Formula, Symmetry, System, Method, Remark, Result
hexagonal Mn3Ge, No. 194, "scandium atom occupying a manganese lattice site (Sc_Mn), 1 out of 18", DFT (LDA), -, DOS within ~0.4 eV of EF 1.310 states/eV per atom; spin polarization near the Fermi level 12.06 %; total spin moment per cell 31.07 Bohr magnetons; largest atomic spin magnetic moment 1.915 Bohr magnetons
alpha-Ti, -, -, optB88-vdW, -, DOS within ~0.4 eV of EF 1.363 states/eV per atom
Ti2SiSb3, No. 115, "cadmium atom occupying an antimony lattice site (Cd_Sb) (9-fold site), 1 out of 12", DFT (r2SCAN), "doubtful: the average over energy may be far from the value at the Fermi level itself, and can even change the other way", DOS within ~0.4 eV of EF 0.434 states/eV per atom
Cs2AgPbCl6, No. 87, "neutral silver antisite on the lead site (Ag_Pb), supercell size: 40 atoms", DFT (LDA), -, DOS within ~0.4 eV of EF 0.216 states/eV per atom